Calculated properties

* GeSi4C (space group P3m1, trigonal): PET-OMAD-S (machine-learned potential) volume 17 Å3/atom
* Cd2In2O5 (space group P-3m1, trigonal), at 4 GPa: vdW-DF2 volume 14 Å3/atom
* ordered Hf0.5Zr0.5NiSi2 (space group Pm, monoclinic), -0.75% biaxial strain in the (001) plane: GGA-PBE calculated band gap 0.0 eV
* ordered Zn0.875Hg0.125Se0.75Te0.25 (space group Amm2, orthorhombic): r²SCAN+D3(BJ) (remark: doubtful: it includes the strain energy of another functional's geometry) formation energy -0.7 eV per atom
* BiNbO4 (space group Cmmm, orthorhombic): GGA-PBEsol electron band mass 0.52 m_0
* GaBPSb (space group R3m, rhombohedral): PET-OMAD-S (machine-learned potential) (remark: without LO-TO splitting) top zone-centre optical mode 681 1/cm
* ordered Cd0.5Hg0.5BeS2 (space group P3m1, trigonal), +1.5% uniaxial strain along [0001], other dimensions held: GGA-PBEsol E(ε) − E(0) 2.265 meV per atom, uniaxial stress (+ tensile, − compressive) 2.494 GPa
* normal spinel Mg2SnO4, at 10 GPa: GGA-PBEsol lattice constant a 8.416 angstrom, theoretical density 5.155 g/cm³, mean NN distance 1.973 angstrom, minimum first-shell distance around O 1.949 angstrom, d_max from O to its first coordination shell 2.034 angstrom, volumetric change -5.630 %; vs observed: Mg2SnO4 (Fd-3m) at ambient pressure: density 4.74 g/cm³; Mg2SnO4 (H1_1 (spinel type), Fd-3m) at ambient pressure: a = 8.6 Å (diffraction)
* GeSc2Te4 (space group F222): PET-OMat-S (machine-learned potential) volume 29 Å3/atom
* tetragonal BaTiO3, +1% uniaxial strain along [100]: HSE calculated band gap 3.3 eV; vs observed: BaTiO3 (P4mm): band gap 3.2 eV (undoped)
* PtCoNi2Si8 (space group R3m), at 6 GPa: LAK volume 13 Å3/atom
* ZrTiO4 (space group Cmmm), +0.5% biaxial strain in the (001) plane: GGA-PBEsol mh* (harmonic average over directions) 2.094 m_0, E(ε) − E(0) 0.508 meV per atom, mean in-plane stress σ∥ (positive = tensile) 1.757 GPa